First-principles data

Within DD-PBE0 on HSE06 geometries, a W–vacancy defect pair ($\mathrm{W_{Hf}}$–$\mathrm{Va_{O}}$) in m-HfO$_2$ (charge 0, spin 1, on the O site with 4 Hf at a mean 2.20 Å, about C1 symmetry, nucleus: Hf with 7 O at 2.04 to 2.27 Å, 3.33 Å from the atom with the most spin) (remark: hardly checked against measurements for such a metal; the isotropic part lacks core polarization) is found to have a Hf-177 isotropic HFCC of 6.08 MHz and a ¹⁷⁷Hf anisotropic hyperfine parameter b (A∥ = a + 2b) of 0.27 MHz. Within PBEsol on HSE06 geometries, a Ta dopant on a Hf site in ordered Hf$_{0.5}$Zr$_{0.5}$O$_2$ (space group Pc) (polar orthorhombic phase, Hf and Zr in alternate (001) planes, charge 0, spin 1/2, about C1 symmetry, nucleus: Hf with 7 O at 2.03 to 2.27 Å, 3.77 Å from the atom with the most spin) (remark: hardly checked against measurements for such a metal; the isotropic part lacks core polarization) is found to have a Hf-177 isotropic HFCC of 2.64 MHz and a ¹⁷⁷Hf anisotropic hyperfine parameter b (A∥ = a + 2b) of 0.49 MHz.